Simulation summary

Nb4GaB (No. 63), spin-orbit: if heavy by r2SCAN with the coupling to phonons => Sommerfeld coefficient γ (r2SCAN, SOC-corrected where applicable) 10.85 mJ/(mol K²)
Sc3MgO (No. 221) by r2SCAN with the coupling to phonons => Sommerfeld coefficient γ (r2SCAN, SOC-corrected where applicable) 7.31 mJ/(mol K²)